DFT results

At the HSE06 on r2SCAN geometries level, Be on Al's site at the threading screw (c-type) dislocation in AlN (P63mc) (Burgers vector [0001], line along [0001], lowest core structure found, one defect per 10.0 Å of line) (remark: the same calculation in r2SCAN missed its lab check in Si) shows an E_b to the dislocation (q = -1, E_b > 0 attractive) of 2.21 eV.

At the DFT (PBEsol) level, substitutional Ar on the W site at the 1/2⟨111⟩ 71° mixed dislocation in W (tungsten) (Im-3m) (1/2⟨111⟩(110) slip system, dislocation line along ⟨111⟩, one defect every 8.2 Å along the dislocation) (remark: the same calculation in r2SCAN missed its lab check) shows an E_b to the dislocation, positive if attractive of 2.31 eV.

At the HSE06 on r2SCAN geometries level, O on C's site at the Si core of the 90° Shockley partial in SiC (F-43m) (Burgers vector 1/6⟨112⟩, line along ⟨110⟩, glide plane (111), core structure: glide set, with the double-period reconstruction, one defect per 12.3 Å of line) (remark: the same calculation in r2SCAN missed its lab check in Si) shows a binding energy to the dislocation (positive = attractive) at a Fermi level 0.64 eV above the VBM of 0.76 eV and a binding energy to the dislocation (positive = attractive) at a Fermi level 2.23 eV above the VBM of 1.66 eV.

At the r2SCAN on RPBE geometries level, interstitial He at the prismatic ⟨a⟩ edge dislocation in Co (P63/mmc) (Burgers vector 1/3⟨11-20⟩, line along [0001], glide plane (1-100), one defect per 8.2 Å of line) (remark: this method missed its lab check in other metals; this method wrongly puts fcc cobalt below hcp) shows an E_b to the dislocation, positive if attractive of 1.61 eV.

At the dielectric-dependent r2SCAN hybrid on r2SCAN geometries level, Lomer edge dislocation with an Li interstitial in Si (silicon) (Fd-3m) (Burgers vector 1/2⟨110⟩, line along ⟨110⟩, glide plane (001), core structure: 5/7 ring, one defect per 15.4 Å of line) (remark: the same calculation in r2SCAN missed its lab check; the crystal between the cell's cores is strongly sheared) shows an E_b to the dislocation (q = +1, E_b > 0 attractive) of 0.41 eV.

At the DFT (r2SCAN) level, H interstitial at the As-core Lomer dislocation in GaAs (gallium arsenide) (F-43m) (Burgers vector 1/2⟨110⟩, line along ⟨110⟩, glide plane (001), core structure: 5/7 ring, one defect per 16.0 Å of line) (remark: this method missed its lab check in Si; may be much too strong, as the cell's other dislocations add to the shear; includes the potential of a charged line, which depends on the cell; the crystal between the cell's cores is strongly sheared) shows an E_b to the dislocation (q = +1, E_b > 0 attractive) of 0.37 eV and an E_b to the dislocation (q = -1, E_b > 0 attractive) of 1.43 eV.

According to DFT (PBEsol), Zr on Ta's site at the 1/2⟨111⟩ screw dislocation in Ta (Im-3m) (Burgers vector 1/2⟨111⟩, line along ⟨111⟩, one defect per 8.5 Å of line) (remark: the same calculation in r2SCAN missed its lab check) has an E_b to the dislocation, positive if attractive of 0.24 eV.

According to dielectric-dependent r2SCAN hybrid on r2SCAN geometries, substitutional Pt on the Ge site at the 90° Shockley partial dislocation in Ge (germanium) (Fd-3m) (Burgers vector 1/6⟨112⟩, line along ⟨110⟩, glide plane (111), core structure: glide set, with the double-period reconstruction, one defect per 16.1 Å of line) (remark: the same calculation in r2SCAN missed its lab check in Si; an electronic state is unsure) has a segregation energy from the bulk (charge state 0) to the dislocation core (charge state -2), Fermi level at mid-gap, sign chosen so that positive means attraction of 0.96 eV.

At the HSE06 on r2SCAN geometries level, Be on Al's site at the As core of the 90° Shockley partial in AlAs (F-43m) (Burgers vector 1/6⟨112⟩, line along ⟨110⟩, glide plane (111), core structure: glide set, with the double-period reconstruction, one defect per 16.1 Å of line) (remark: the same calculation in r2SCAN missed its lab check in Si; includes the potential of a charged line, which depends on the cell) shows an E_b to the dislocation (q = -1, E_b > 0 attractive) of 0.54 eV.

At the DFT (r2SCAN) level, P on B's site at the B core of the 30° Shockley partial in BAs (F-43m) (Burgers vector 1/6⟨112⟩, line along ⟨110⟩, glide plane (111), core structure: glide set, with its core atoms paired along the line, one defect per 13.5 Å of line) (remark: this method missed its lab check in Si; includes the potential of a charged line, which depends on the cell) shows a binding energy to the dislocation (positive = attractive) at a Fermi level 0.11 eV above the VBM of 1.65 eV and a binding energy to the dislocation (positive = attractive) at a Fermi level 0.7 eV above the VBM of 1.75 eV.

At the DFT (PBEsol) level, Ga_Nb at the 1/2⟨111⟩ screw dislocation in Nb (niobium) (Im-3m) (dislocation with b = 1/2⟨111⟩ lying along ⟨111⟩, defect–image distance 8.5 Å along the line) (remark: the same calculation in r2SCAN missed its lab check in other metals) shows an E_b to the dislocation, positive if attractive of 0.10 eV.